DFT results

At the TASK level, Mg on Hf's site near the interface of amorphous HfO2 on amorphous InGaZn4O7 (0.7 Å into the amorphous HfO2 from interface 1, at a site bonded to 5 O) (remark: one site in one model; involves a charge at which the stack's own anions bond to each other; not converged with the cell's size; the same calculation in HSE06 missed its lab check) shows an effective electron correlation energy, U_eff, of the defect in charge state +1 of -0.43 eV and an effective electron correlation energy, U_eff, of the defect in charge state -1 of -0.14 eV. At the r2SCAN level, a Ga-site vacancy close to the interface of SiO2 on the polar GaN faces (3.3 Å into the GaN from interface 1, the Ga face, (0001), of GaN against SiO2, at a site bonded to 4 N) (remark: one site in one model; a broken-symmetry spin state; the same calculation in HSE06 missed its lab check) shows an effective electron correlation energy, U_eff, of the defect in charge state 0 of 0.62 eV. According to r2SCAN, interstitial H near the interface of amorphous La2O3 on amorphous SiO2 (4.0 Å into the amorphous La2O3 from interface 1, bonded to 1 O at charge +2, bonded to 2 La at charge -1) (remark: one site in one model; the H stays a proton, with its electrons on the stack's own atoms; a charge may be bound only by the small cell; its depth differs with its charge; the same calculation in HSE06 missed its lab check) has an effective electron correlation energy, U_eff, of the defect in charge state 0 of -1.78 eV. According to r2SCAN, interstitial B near the interface of HfO2/SiO2 on Si(001) (model 2) (0.0 Å into the amorphous SiO2 from interface 3, the second interface of SiO2 with HfO2, bonded to 2 O at charge +3, bonded to 2 Hf + 1 O at charge -1) (remark: one site in one model; includes a wider rearrangement of the stack; the defect moves or rebonds away from this site; not converged with the cell's size; its depth differs with its charge; the same calculation in HSE06 missed its lab check) has an effective electron correlation energy, U_eff, of the defect in charge state +2 of -1.58 eV and an effective electron correlation energy, U_eff, of the defect in charge state +1 of 4.71 eV. According to r2SCAN+rVV10, the W_Hf defect near the amorphous HfO2/1L WSe2 interface (3.4 Å into the amorphous HfO2 from interface 1, at a site bonded to 6 O) (remark: one site in one model; the same calculation in HSE06 missed its lab check) has an effective electron correlation energy, U_eff, of the defect in charge state +1 of 0.66 eV and an effective electron correlation energy, U_eff, of the defect in charge state 0 of 0.66 eV. According to TASK, In interstitial near the amorphous HfO2/amorphous In3GaZn2O8 interface (5.3 Å into the amorphous HfO2 from interface 1, bonded to 6 O at charge +3, bonded to 1 Hf + 4 O at charge +1) (remark: one site in one model; includes a wider rearrangement of the stack; the defect moves or rebonds away from this site; not converged with the cell's size; its depth differs with its charge; the same calculation in HSE06 missed its lab check) has an effective electron correlation energy, U_eff, of the defect in charge state +2 of -1.08 eV. At the HSE06 level, an As vacancy near the interface of Al2O3 on In0.5Ga0.5As(110) (0.6 Å into the In0.5Ga0.5As from interface 1, the upper (110) face of In0.5Ga0.5As against Al2O3, at a site bonded to 1 Al + 2 Ga + 1 In) (remark: one site in one model; this method missed its lab check) shows an effective electron correlation energy, U_eff, of the defect in charge state +2 of -0.38 eV and an effective electron correlation energy, U_eff, of the defect in charge state +1 of 0.98 eV. At the TASK level, interstitial O near the interface of amorphous Al2O3 on β-Ga2O3(-201) (0.7 Å into the β-Ga2O3 from interface 1, bonded to 3 Ga at charge +1, bonded to 3 Ga at charge -2) (remark: one site in one model; the defect moves or rebonds away from this site; its depth differs with its charge; the same calculation in HSE06 missed its lab check) shows an effective electron correlation energy, U_eff, of the defect in charge state 0 of 2.06 eV. At the DD-PBE0 level, O at an interstitial site in amorphous In-Zn oxide (In:Zn = 1:1 at. ratio) (at a site where it rests at charge 0 as a peroxide ion, with O bonded to Zn at 1.96 Å, Zn at 2.09 Å, and O bonded to Zn at 2.06 Å, In at 2.13 Å) (remark: a learned potential made the glass; not checked against measurements, and a related check on crystals missed; a single hole may be bound too weakly; one site in one model) shows an effective electron–electron correlation energy U of -1.15 eV. According to HISS, interstitial O near the interfaces of the ZrO2/SiO2 stack on Si(001) (0.2 Å into the amorphous SiO2 from interface 3, the second interface of SiO2 with ZrO2, bonded to 1 O + 2 Zr at charge 0, bonded to 2 Zr at charge -2) (remark: one site in one model; the defect moves or rebonds away from this site; not converged with the cell's size; its depth differs with its charge; the same calculation in HSE06 missed its lab check) has an effective electron correlation energy, U_eff, of the defect in charge state -1 of -1.36 eV. At the r2SCAN level, O interstitial near the amorphous HfO2/amorphous InGa3Zn2O8 interface (1.0 Å into the amorphous InGa3Zn2O8 from interface 2, bonded to 1 Hf + 1 In + 2 O at charge +2, bonded to 2 Hf + 1 In at charge -2) (remark: one site in one model; the defect moves or rebonds away from this site; not converged with the cell's size; the same calculation in HSE06 missed its lab check) shows an effective electron correlation energy, U_eff, of the defect in charge state -1 of -0.92 eV. According to HISS, a vacant Si site near the interface of Al2O3 on 4H-SiC(0001) (4.0 Å into the 4H-SiC from interface 2, the C face, (000-1), of 4H-SiC against Al2O3, at a site bonded to 4 C) (remark: one site in one model; the defect moves or rebonds away from this site; includes a wider rearrangement of the stack; involves a charge that breaks a bond of the interface's own; not converged with the cell's size; a broken-symmetry spin state; the same calculation in HSE06 missed its lab check) has an effective electron correlation energy, U_eff, of the defect in charge state -1 of -1.16 eV and an effective electron correlation energy, U_eff, of the defect in charge state -2 of 2.03 eV.